DFT results

PBEsol on HSE06 geometries run on hafnon (HfSiO4), pair made of a Si-on-Hf antisite defect and a vacancy on the Hf sublattice, charge 0, spin 1, about C1 symmetry, nucleus: O with 1 Si at 1.70 Å and 1 Hf at 2.37 Å, with the most spin finished: isotropic ¹⁷O HFCC = -8.64 MHz, ¹⁷O dipolar hyperfine coupling T (A∥ = a_iso + 2T) = -42.9 MHz, electric quadrupole interaction constant eQV_zz/h of O-17 = -8.62 MHz, local spin population from Voronoi analysis = 0.626 electrons
PBEsol on HSE06 geometries run on monoclinic HfO2 (P21/c), C on O's site next to Mg on Hf's site, charge +1, spin 1/2, on the O site with 3 Hf at a mean 2.08 Å, about C1 symmetry, nucleus: O with 3 Hf at 2.08 to 2.23 Å and 1 Mg at 2.10 Å, 3.12 Å from the atom with the most spin finished: isotropic ¹⁷O HFCC = -13.9 MHz, ¹⁷O dipolar hyperfine coupling T (A∥ = a_iso + 2T) = -3.42 MHz, electric quadrupole interaction constant eQV_zz/h of O-17 = 1.35 MHz, local spin population from Voronoi analysis = 0.027 electrons
r2SCAN on HSE06 geometries run on ZrSiO4 (I41/amd), F on O's site next to P on Si's site, charge -1, spin 1/2, about C1 symmetry, nucleus: O with 1 P at 1.65 Å and 2 Zr at 2.18 to 2.24 Å, 4.21 Å from the atom with the most spin (remark: this charge is never the stable one; in a test radical the isotropic part was over 25% off the all-electron value) finished: isotropic ¹⁷O HFCC = -26.8 MHz, ¹⁷O dipolar hyperfine coupling T (A∥ = a_iso + 2T) = -2.02 MHz
r2SCAN on HSE06 geometries run on rutile SnO2 (P42/mnm), N on O's site next to N on O's site, charge +2, spin 1, about C1 symmetry, nucleus: O with 3 Sn at 2.06 Å, 3.61 Å from the atom with the most spin (remark: in a test radical the isotropic part was over 25% off the all-electron value) finished: isotropic ¹⁷O HFCC = -7.61 MHz, ¹⁷O dipolar hyperfine coupling T (A∥ = a_iso + 2T) = -2.79 MHz
PBEsol on HSE06 geometries run on theta-Al2O3 (C2/m), pair made of a Hf dopant on an Al site and a Si dopant on an Al site, charge +1, spin 1/2, on the Al site with 4 O at a mean 1.77 Å and the Al site with 6 O at a mean 1.93 Å, about Cs symmetry, nucleus: O with 2 Al at 1.76 to 1.81 Å and 1 Hf at 2.04 Å, 2.04 Å from the atom with the most spin, mean of 2 alike (remark: this charge is never the stable one) finished: isotropic ¹⁷O HFCC = -31.1 MHz, ¹⁷O dipolar hyperfine coupling T (A∥ = a_iso + 2T) = -7.36 MHz, electric quadrupole interaction constant eQV_zz/h of O-17 = -1.31 MHz, local spin population from Voronoi analysis = 0.072 electrons
DD-PBE0 on HSE06 geometries run on rutile GeO2 (P4_2/mnm), Tc dopant on a Ge site, charge +2, spin 1/2, about D2h symmetry, nucleus: O with 1 Tc at 1.88 Å and 2 Ge at 1.96 Å, 1.88 Å from the atom with the most spin, mean of 2 alike finished: isotropic ¹⁷O HFCC = 1.72 MHz, ¹⁷O dipolar hyperfine coupling T (A∥ = a_iso + 2T) = 1.78 MHz, electric quadrupole interaction constant eQV_zz/h of O-17 = 3.86 MHz, local spin population from Voronoi analysis = -0.011 electrons
HSE run on monoclinic ZrO2, pair made of a Ca dopant on a Zr site and a F dopant on an O site, charge 0, spin 1/2, on the O site with 3 Zr at a mean 2.09 Å, about C1 symmetry, nucleus: O with 1 O at 2.13 Å and 4 Zr at 2.22 to 2.35 Å, 2.13 Å from the atom with the most spin (remark: this charge is never the stable one) finished: isotropic ¹⁷O HFCC = -68.3 MHz, ¹⁷O dipolar hyperfine coupling T (A∥ = a_iso + 2T) = -58.4 MHz, electric quadrupole interaction constant eQV_zz/h of O-17 = -5.71 MHz, nuclear quadrupole coupling asymmetry η = 0.03, local spin population from Voronoi analysis = 0.358 electrons, PAW-sphere s spin population of the atom = 0.011 electrons
PBEsol on HSE06 geometries run on wurtzite ZnO, pair made of a Cu dopant on a Zn site and a N dopant on an O site, charge -1, spin 1/2, about C3v symmetry, nucleus: O with 4 Zn at 1.95 to 2.03 Å, 4.91 Å from the atom with the most spin, mean of 3 alike finished: isotropic ¹⁷O HFCC = -8.21 MHz, ¹⁷O dipolar hyperfine coupling T (A∥ = a_iso + 2T) = -1.98 MHz, electric quadrupole interaction constant eQV_zz/h of O-17 = 0.47 MHz, local spin population from Voronoi analysis = 0.012 electrons
DD-PBE0 on HSE06 geometries run on beta-Ga2O3 (C2/m), pair made of a Fe dopant on a Ga site and a S dopant on an O site, charge 0, spin 5/2, on the O site with 3 Ga at a mean 1.91 Å and the Ga site with 6 O at a mean 2.00 Å, about C1 symmetry, nucleus: O with 3 Ga at 1.88 to 2.10 Å and 1 Fe at 2.10 Å, 2.1 Å from the atom with the most spin finished: isotropic ¹⁷O HFCC = -10.4 MHz, ¹⁷O dipolar hyperfine coupling T (A∥ = a_iso + 2T) = -3.14 MHz, electric quadrupole interaction constant eQV_zz/h of O-17 = -2.74 MHz, local spin population from Voronoi analysis = 0.084 electrons
PBEsol on HSE06 geometries run on InGaZnO4 (P2/m), vacancy of O next to a vacancy of O, Ga and Zn ordered in rows, charge +1, spin 1/2, on the O site with 3 In and 1 Zn at a mean 2.12 Å and the O site with 3 In and 1 Zn at a mean 2.12 Å, about C2h symmetry, nucleus: O with 1 Ga at 1.94 Å and 3 In at 2.19 to 2.24 Å, 2.19 Å from the atom with the most spin, mean of 4 alike (remark: this charge is never the stable one) finished: isotropic ¹⁷O HFCC = -23.6 MHz, ¹⁷O dipolar hyperfine coupling T (A∥ = a_iso + 2T) = -1.91 MHz, electric quadrupole interaction constant eQV_zz/h of O-17 = -1.53 MHz, local spin population from Voronoi analysis = 0.018 electrons
PBEsol on HSE06 geometries run on A-type La2O3, Cr dopant on a La site, charge 0, spin 3/2, about Cs symmetry, nucleus: O with 1 Cr at 1.93 Å and 3 La at 2.46 to 2.56 Å, 1.93 Å from the atom with the most spin, mean of 2 alike finished: isotropic ¹⁷O HFCC = -0.57 MHz, ¹⁷O dipolar hyperfine coupling T (A∥ = a_iso + 2T) = 3.49 MHz, electric quadrupole interaction constant eQV_zz/h of O-17 = -2.62 MHz, local spin population from Voronoi analysis = 0.064 electrons
PBEsol on HSE06 geometries run on h-BN (P6_3/mmc), pair made of an O dopant on a N site and an O dopant on a N site, at the measured lattice, charge -1, spin 1/2, about C1 symmetry, nucleus: O with 2 B at 1.37 Å, part of the defect, 2.56 Å from the atom with the most spin finished: isotropic ¹⁷O HFCC = -2.94 MHz, ¹⁷O dipolar hyperfine coupling T (A∥ = a_iso + 2T) = -0.62 MHz, local spin population from Voronoi analysis = 0.007 electrons
PBEsol on HSE06 geometries run on low quartz (SiO2), pair made of a Hf dopant on a Si site and a Sn dopant on a Si site, charge -1, spin 1/2, about C1 symmetry, nucleus: O with 1 Hf at 1.87 Å and 1 Sn at 1.99 Å, 1.99 Å from the atom with the most spin (remark: a lower, rearranged state exists) finished: isotropic ¹⁷O HFCC = -15.8 MHz, ¹⁷O dipolar hyperfine coupling T (A∥ = a_iso + 2T) = -2.53 MHz, electric quadrupole interaction constant eQV_zz/h of O-17 = -2.85 MHz, local spin population from Voronoi analysis = 0.015 electrons
r2SCAN on HSE06 geometries run on anatase TiO2 (I4_1/amd), pair made of a Mg dopant on a Ti site and an interstitial H atom, charge 0, spin 1/2, about Cs symmetry, nucleus: O with 2 Ti at 2.06 Å and 1 Mg at 2.18 Å, with the most spin (remark: this charge is never the stable one; in a test radical the isotropic part was over 25% off the all-electron value) finished: isotropic ¹⁷O HFCC = -98.5 MHz, ¹⁷O dipolar hyperfine coupling T (A∥ = a_iso + 2T) = -124 MHz
PBEsol on HSE06 geometries run on HfZrO4 (Pc), Y on Zr's site next to interstitial H, polar orthorhombic phase, Hf and Zr in alternate (001) planes, charge -1, spin 1/2, about C1 symmetry, nucleus: O with 2 Hf at 2.13 to 2.28 Å and 2 Zr at 2.14 to 2.21 Å, 2.21 Å from the atom with the most spin (remark: this charge is never the stable one) finished: isotropic ¹⁷O HFCC = -7.94 MHz, ¹⁷O dipolar hyperfine coupling T (A∥ = a_iso + 2T) = -5.60 MHz, local spin population from Voronoi analysis = 0.051 electrons
DD-PBE0 on HSE06 geometries run on periclase (MgO), pair made of a Ti dopant on a Mg site and a vacancy on the Mg sublattice, charge +1, spin 1/2, about Cs symmetry, nucleus: O with 5 Mg at 2.12 to 2.23 Å, with the most spin (remark: HSE06, which gave the structure, may spread the hole too far) finished: isotropic ¹⁷O HFCC = -52.9 MHz, ¹⁷O dipolar hyperfine coupling T (A∥ = a_iso + 2T) = -124 MHz, electric quadrupole interaction constant eQV_zz/h of O-17 = -15.8 MHz, local spin population from Voronoi analysis = 0.847 electrons
r2SCAN on HSE06 geometries run on cubic Y2O3, Al dopant on an Y site, charge +1, spin 1/2, on the Y site with 6 O at a mean 2.28 Å, about C1 symmetry, nucleus: O with 3 Y at 2.23 to 2.34 Å, with the most spin (remark: in a test radical the isotropic part was over 25% off the all-electron value) finished: isotropic ¹⁷O HFCC = -82.0 MHz, ¹⁷O dipolar hyperfine coupling T (A∥ = a_iso + 2T) = -106 MHz